Within rev-vdW-DF2, hafnium telluride (Hf3Te2) [I4/mmm, No. 139] (+1.5% uniaxial deformation along [100]) is found to have an atomic volume of 25.4 Å3/atom.
AlB3N4 [P-4m2, No. 115] was studied in GFN1-xTB (tight binding), where its atomic volume equals 7.2 Å3/atom.
Cd2Ba2As2O [I4/mmm, No. 139] was studied in HSE06, where its atomic volume equals 25.8 Å3/atom.
Within rVV10, Mo4S7Se [Cm, No. 8] is found to have an atomic volume of 18.9 Å3/atom.
Al2ZnSiN4 [I-42m, No. 121] was studied in HSE06, where its atomic volume equals 10.3 Å3/atom.
Within BEEF-vdW, TaNb3V6Al2 [R3m] is found to have an atomic volume of 15.4 Å3/atom.
MnAg8 intermetallic [I4/mmm, No. 139] was studied in SevenNet-l3i5 (machine-learned potential) (remark: not the ground state), where its atomic volume equals 17.8 Å3/atom.
RuGe2Al6 [P-62m, No. 189] was studied in PBEsol, where its atomic volume equals 16.3 Å3/atom.
Within r²SCAN, GaZn2PN4 [I-4, No. 82] is found to have an atomic volume of 10.6 Å3/atom.
Sn2Ag4S2Te3Se [P1, No. 1] was studied in r²SCAN, where its atomic volume equals 29.3 Å3/atom.
Within MS1, Ca3SeC3 [Cmmm, No. 65] (+1% uniaxial deformation along [010]) is found to have an atomic volume of 21.7 Å3/atom.
Rh2CuV intermetallic [Fm-3m, No. 225] was studied in r²SCAN-L, where its atomic volume equals 13.2 Å3/atom.